1. CaNi₄O₄S₄ (C2/m): DFT (PBEsol) E_f -0.82 eV atom⁻¹
2. Mo₂SSe₂Te (R3m): MS0 (remark: doubtful: it includes the strain energy of another functional's geometry) E_f -0.56 eV atom⁻¹
3. Hf3ZrN4 (Cmmm): r2SCAN meta-GGA E_f -1.90 eV atom⁻¹
4. Ca2OBrI (C2/m): SevenNet-l3i5 (machine-learned potential) E_f -2.34 eV atom⁻¹
5. mercury telluride (P4₂/mnm): r2SCAN meta-GGA E_f -0.15 eV atom⁻¹ [measured: HgTe (F-43m): formation enthalpy -33.9 kJ/mol (298 K)]
6. K4BeBi2 (R-3m): HSE06 hybrid DFT E_f -0.33 eV atom⁻¹
7. Hf₂N₃Na (P3̄m1): RPA@r2SCAN E_f -1.56 eV atom⁻¹
8. AlBaCu₂S₄ (I4̄2m): MS-PBEl (remark: doubtful: it includes the strain energy of another functional's geometry) E_f -0.92 eV atom⁻¹
9. Cl₆Cs₂S (Fm3̄m): vdW-DF-C09 E_f -1.65 eV atom⁻¹
10. Mn2FeGa (F-43m): revTPSS (remark: doubtful: it includes the strain energy of another functional's geometry) E_f -0.03 eV atom⁻¹
11. Al₂As₃BiGa₂ (R3m): SCAN (remark: doubtful: it includes the strain energy of another functional's geometry) E_f -0.32 eV atom⁻¹
12. PTaZr (P6̄2m): HSE06 hybrid DFT E_f -1.03 eV atom⁻¹